Simulation summary

r2SCAN+rVV10 run on Sr₈Sb₅I (space group No. 82) finished: volume = 35.6 Å³ per atom
r2SCAN+U shifted to the HSE06 gap run on MnLiAs₂O₇ (space group No. 1) finished: refractive index at long wavelengths = 1.85, electronic permittivity = 3.44, refractive index at 589 nm = 1.90, birefringence at long wavelengths = 0.105, birefringence at 589 nm = 0.140, Abbe number = 21